DFT results

| formula | symmetry | system | theory | remark | result |
|---|---|---|---|---|---|
| cubic In2O3 | - | substitutional Te on the O site (TeO), net spin moment: 0 μB for charge +2, 1 μB for charge +1 | DD-r²SCAN | one charge is never the lowest (negative U) | transition level ε(+2/+1) measured from the VBM 2.74 eV; transition level ε(+2/+1) measured down from the CBM 0.78 eV |
| C on Si's site near the interface of SiO2 on 4H-SiC(11-20) | - | 2.1 Å into the amorphous SiO2 from interface 2, at a site bonded to 4 O | HSE | one site in one model | total spin magnetic moment (q = +1) 1 μB; d_min of the C atom (bond to O, q = +1) 1.264 Å; IAO-based partial atomic charge on C at total charge +1 0.83 e; largest local magnetic moment by Hirshfeld analysis, on O, charge state +1 0.53 μB |
| a single Au adatom on Si(111), with one Cl on each top Si atom | - | - | GGA-PBEsol | the same calculation in r2SCAN+rVV10 missed its lab check on barriers; the adatom is metastable, as it's lower once it enters or rearranges the surface | activation energy for adatom hopping along the easiest direction 0.310 eV |
| pristine molybdenum (110) substrate | - | C atom (bonded to 3 H and C; one of 3 alike) of intact adsorbed (2,4-dimethylpentadienyl)(ethylcyclopentadienyl)ruthenium, areal coverage of 0.89 per square nanometer | PBEsol ΔSCF on r²SCAN+rVV10 geometries | not checked against measurements; partly dissociated, with a bond stretched by over 18%; the hole is probably overscreened in this small cell; a charge-transfer final state, so the main line may lie higher | core-level C 1s binding-energy shift (relative to C bonded to 3 H and C in gaseous Ru(EtCp)(dmpd), C-C 1.50 Å, after adding the adsorbate-free surface's work function) 0.04 eV |
| ZrN | Fm-3m | vacancy-mediated migration of Fe, at a Zr lattice site with a paired Zr vacancy, rich limits bounded by the pure elements or by spontaneously forming vacancies, no competing compounds included | optB86b-vdW on r²SCAN geometries | the same calculation in r2SCAN missed its lab check; diffusion in real samples may be far faster | Q with thermal equilibrium vacancies (Zr-rich limit) 5.69 eV; Q with thermal equilibrium vacancies (N-rich limit) 2.87 eV |
| Ga-Zn-O in the amorphous phase (Ga:Zn at. ratio 1:5) | - | O atom (neighbours Ga at 1.85 Å (which has 4 O), Ga at 1.89 Å (4 O), Zn at 2.13 Å (2 O), Zn at 2.20 Å (5 O); 3.36 Å from the defect) at an O vacancy holding one H (charge -1; as H on metal; the missing O was bonded to 1 Ga and 3 Zn; nearest metals Zn at 1.6 Å, Zn at 2.2 Å, Zn at 2.2 Å, Ga at 2.3 Å and Zn at 3.3 Å) | HSE06 ΔSCF on r²SCAN geometries | not checked against measurements; a learned potential made the glass; it may ionize in a larger cell; metals trap two of the electrons, and in HSE06 such forms are almost never as stable as charge +1; without the cell's charged background, about 0.2 eV higher per unit of positive charge | core-electron binding energy shift ΔCEBE of O 1s from the O mean in the defect-free film -0.06 eV |
| amorphous InGaZnO_x (In/Ga/Zn molar ratio 3/2/1) | - | O atom (bonded to 2 In and 2 Ga; 3.45 Å from the defect) at interstitial H (charge +1; as a hydroxyl; nearest metals In at 2.6 Å, In at 2.6 Å, Ga at 2.6 Å, Ga at 2.7 Å and In at 3.0 Å) | HSE06 on r²SCAN geometries | such values missed their lab check; a learned potential made the glass | electric quadrupole coupling constant C_Q of the O-17 nucleus 1.45 MHz |
| β-Si3N4(0001) surface with 6.0 F and 6.0 NH per nm² | - | Cl atom (bonded to Ta; Cl-Ta 2.30 Å; one of 4 alike) of intact adsorbed TaCl5, areal coverage of 0.67 per square nanometer | r²SCAN on r²SCAN+rVV10 geometries | - | Cl Bader charge (ground state) -0.50 e; Bader charge on Cl in the core-hole state, including the charge of the hole 0.10 e; increase in the adsorbate's Bader electron population with the core hole (an overestimate of the charge transfer) 0.07; max–min spread in initial-state Cl 2p3/2 chemical shifts among like atoms 0.10 eV |
| ordered Hf0.5Zr0.5O2 | Pc | pair made of substitutional La on the Hf site and substitutional C on the O site (LaHf–CO), polar orthorhombic phase, Hf and Zr in alternate (001) planes, charge +1, at a 4-fold site of O, C1 symmetry, local vibrational mode: the only one | r²SCAN | its lab check passed, but had no case like this | harmonic isotope shift ν(¹³C) − ν(¹²C) for substitution of the defect C atom -22.2 1/cm |
| Ni5Al3 | Cmmm | pair made of a Ni vacancy and a N interstitial defect (V_Ni–N_i), Ni vacancy at Wyckoff 2a, a < b setting | r²SCAN + defect scattering theory | not checked against measurements | orientationally averaged specific residual resistivity (dilute limit) 38.4 μΩ cm per at.%; dρ_0,a/dc (c → 0) 28.4 μΩ cm per at.%; dilute-limit defect resistivity per at.% for current along b 50.6 μΩ cm per at.%; Δρ0,c per at.% in the dilute limit 36.2 μΩ cm per at.% |
| amorphous InGaZnO_x (In/Ga/Zn molar ratio 3/1/1) | - | In atom (bonded to 6 O; 3.57 Å from the defect) at an O vacancy holding one H (charge +1; as H on metal; the missing O was bonded to 1 In and 2 Ga; nearest metals Ga at 1.9 Å, Ga at 2.2 Å, In at 2.8 Å, In at 3.4 Å and In at 3.5 Å) | LAK on r²SCAN geometries | such values missed their lab check, which had only other elements; a learned potential made the glass | nuclear quadrupole interaction constant C_Q(¹¹⁵In) 180 MHz |
| RhSi | Pnma | Be interstitial defect (Be_i) | r²SCAN | not checked against measurements | dissolution energy of Be, referenced to bulk Be 0.25 eV |
| cyclo-C(CH2CH3)CH2CH2CH2CH adsorbed on Rh(100) | - | - | rev-vdW-DF2 | this method missed its lab check | E_ads (negative if bound) -1.63 eV; reaction energy of formation from gaseous CH4 and gaseous H2 4.25 eV |
| near-interface Ga_Hf in an a-HfO2/a-InGaZnO4 stack | - | at a depth of 5.9 Å in amorphous HfO2 from interface 2, 7-fold coordinated by O | HSE | one site in one model; a metastable level; this method missed its lab check; includes rebonding | E − EV of amorphous InGaZnO4 for the vertical 0 → -1 transition 2.99 eV; E_relax after vertical transition (0 → -1) 1.91 eV; mass-weighted distortion ΔQ (0/-1) 10.9 amu^½ Å |
| Ge | - | B–vacancy pair (VGe–BGe), net spin moment: 1 μB for charge 0, 0 μB for charge -1 | HISS | the spin is unsure; the pair isn't bound at some charges | total mass-weighted distortion ΔQ (0/-1) 3.60 amu^½ Å; largest shift in atomic position between the relaxed 0 and -1 charge states 0.31 Å |
| second transition state in the aqueous cleavage of the In-O bond of In(OH)2(H2O)-OZn(OH)(H2O)2 (a cluster model of an oxide of In, Ga, Zn or Sn, such as IGZO or ITO) by HF | - | 3 further explicit waters, etchant at 1 mol/L, a path on which the metal first binds the new group; at this point: In-O breaks | B3LYP-D4/C-PCM | - | In–O(leaving group) distance 2.984 Å; abs(ν_imag) 93 1/cm |
| amorphous Ga-Zn oxide (Ga:Zn = 5:1) | - | O atom (bonded to 3 Ga; 2.66 Å from the defect) at an O vacancy (charge 0; the missing O was bonded to 3 Ga; nearest metals Ga at 1.5 Å, Ga at 1.5 Å, Ga at 2.4 Å, Ga at 2.9 Å and Ga at 3.3 Å) | LAK on r²SCAN geometries | such values missed their lab check; a learned potential made the glass | electric quadrupole coupling constant C_Q of the O-17 nucleus 5.50 MHz |
| In-Ga-O in the amorphous phase (In:Ga at. ratio 2:1) | - | O atom (bonded to 3 In and 1 Ga; 2.79 Å from the defect) at an O vacancy holding one H (charge -1; as H on metal; the missing O was bonded to 2 In and 2 Ga; nearest metals In at 1.9 Å, Ga at 2.1 Å, In at 2.2 Å, Ga at 2.3 Å and Ga at 3.4 Å) | HSE06 on r²SCAN geometries | such values missed their lab check; a learned potential made the glass; it may ionize in a larger cell; metals trap two of the electrons, and in HSE06 such forms are almost never as stable as charge +1; includes a lasting rearrangement of the glass | electric quadrupole coupling constant C_Q of the O-17 nucleus 3.11 MHz |
| first transition state in the aqueous cleavage of the Si-Sb bond of Si(OH)3-SbH2 (a cluster model of antimony-doped silicon) by HF | - | 3 further explicit waters, etchant at 1 mol/L, associative path; at this point: Si-F forms and 2 H transfers | ωB97M-V/SMD//B3LYP-D4 | - | Wiberg bond order between the central Si and the leaving Sb 0.85; IAO atomic charge at the Si centre 1.56 e; IAO charge on the leaving Sb 0.03 e; Wiberg index for the partially formed Si-F bond 0.35 |
| hexagonal BN | - | pair made of substitutional C on the B site and substitutional C on the B site (CB–CB), at the measured lattice, charge +1, spin 1/2, about C2v symmetry, nucleus: B with 3 N at 1.43 to 1.46 Å, 2.46 Å from the atom with the most spin | PBEsol on HSE06 geometries | - | a_iso(¹¹B) -3.12 MHz; ¹¹B anisotropic hyperfine constant b (A∥ = a + 2b) -0.65 MHz; e²qQ/h for ¹¹B 3.30 MHz; site spin magnetisation (Voronoi-cell integration) 0.004 electrons |
| Mo substituting for Co at the coincidence interface of Si-terminated CoSi2(111) with β-Si3N4(0001) | - | substituting on the most open Co site, one solute atom per 0.49 nm², matched at 4:1 surface cells, rotated by 0°, Si3N4 strained by -1.2% and -1.2% | r²SCAN | not checked against measurements; an idealized interface, with no sites tried inside the Si3N4; depends on the coverage, as the cell is narrow | segregation energy from its most stable form, off the lattice sites beside an empty Co site, in bulk CoSi2 (negative if bound) -1.30 eV |
| RhCl2 adsorbed on (110)-oriented, Al/Rh-terminated RhAl after prior adsorption of 4.9 I atoms per nm² | - | 1.01 nm² of surface per periodic cell | r²SCAN+rVV10//rev-vdW-DF2 | the same calculation in rev-vdW-DF2 missed its lab check on clean surfaces | formation energy relative to Rh(s), HCl(g) and H2(g) -0.74 eV; adsorption energy penalty vs. the clean surface (positive = weaker binding) 1.11 eV |
| gas-phase dissociative electron attachment e⁻ + Hf(NMe2)3(NSi2H6) → Hf(NMe2)3 + NSi2H6⁻ | - | - | ωB97M-V//ωB97X-D3(BJ) | not checked against measurements | thermochemical threshold at 0 K 2.23 eV |
| freestanding (100)-oriented antipolar Pbca ZrO2 thin film with a thickness of 6 cation layers | - | indexing cell 10.1 Å × 5.3 Å × 5.1 Å, H2O uptake of 1 per 27 Å² per side | PBEsol on r²SCAN+rVV10 geometries | the same calculation in r2SCAN+rVV10 missed its lab check; the bare film is only metastable | energy of adsorption on the initially bare film, per H2O (negative when energetically favoured) -1.725 eV |
| Zn_5 cluster adsorbed on Ir(111) | - | energetically best mounded or standing shape | r²SCAN+rVV10 | - | minimum Zn–Zn distance within the cluster 2.46 Å; closest contact with a surface Ir atom 2.53 Å; sum of the Bader charges of the cluster atoms 1.41 e; net spin magnetisation of the cluster by Hirshfeld partitioning 0.0 μB; cluster adhesion energy referenced to the unrelaxed gas-phase cluster in its supported shape (positive means bound) 9.61 eV |
| In-Zn-O in the amorphous phase (In:Zn at. ratio 1:2) | - | O atom (bonded to 2 In and 2 Zn; 3.01 Å from the defect) at an O vacancy holding one H (charge +1; as H on metal; the missing O was bonded to 2 In and 2 Zn; nearest metals Zn at 1.9 Å, In at 2.0 Å, Zn at 2.3 Å, In at 2.4 Å and Zn at 3.3 Å) | HSE06 on r²SCAN geometries | such values missed their lab check; a learned potential made the glass | electric quadrupole coupling constant C_Q of the O-17 nucleus 2.19 MHz |
| pristine copper (110) substrate | - | C atom (in C2H5Zn; bonded to 2 H, C and Zn) of the adsorbed product of the step ZnEt2 → ZnEt* + Et*, areal coverage of 0.93 per square nanometer | PBEsol ΔSCF on r²SCAN+rVV10 geometries | its lab check passed, but had no case like this; the product may have lower forms | C 1s BE (vs. EF, one-point calibration to experiment) 283.12 eV |
| W2C | P-31m | substitutional Pt on the C site (PtC), lowest-energy inequivalent site | optB86b-vdW on r²SCAN geometries | not checked against measurements | dissolution energy of Pt with bulk Pt and diamond as reference states 4.69 eV |
| AlAs | F-43m | recoiling Al atom, bonded to 4 As, 144-atom cell at 0 K, kicked about 3° off [100], 53° from pointing at a bonded neighbour, on a line that passes 1.8 Å from the As atom 4.3 Å ahead, one trajectory after a recoil of 24.8 eV | RPBE on r²SCAN geometries | not checked against measurements | E_stored (relaxed defect configuration) 5.62 eV |
| In-Zn-O in the amorphous phase (In:Zn at. ratio 2:1) | - | O atom (bonded to 2 In and 2 Zn; 2.70 Å from the defect) at interstitial H (charge -1; as a hydroxyl; nearest metals Zn at 2.4 Å, In at 2.5 Å, Zn at 2.6 Å, In at 2.8 Å and In at 3.1 Å) | r²SCAN | such values missed their lab check; a learned potential made the glass; metals trap two of the electrons, and in HSE06 such forms are almost never as stable as charge +1; includes a lasting rearrangement of the glass | electric quadrupole coupling constant C_Q of the O-17 nucleus 1.92 MHz; ηQ 0.75 |
| TiC | Fm-3m | I bound to the Ti vacancy, I coordinated by 6 C | RPBE on rescaled r²SCAN geometries | not checked against measurements; the small cell strains the interstitial, raising its energy; the lone vacancy reconstructs, with host C displaced off the lattice sites | interstitial I–vacancy binding energy without zero-point correction (positive = attractive) 4.84 eV; I–vacancy binding energy (relative to interstitial I, positive for attraction, with r2SCAN ZPE correction) 4.86 eV |
| 2H-MoS2 | P63/mmc | C on S's site next to Re on Mo's site, 2H polytype, at the measured lattice, charge +1, atom: C with 1 Re at 2.01 Å, 2 Mo at 2.01 Å and 1 S at 2.57 Å, part of the defect | r²SCAN | - | net Bader charge on C in the ground state -0.81 e |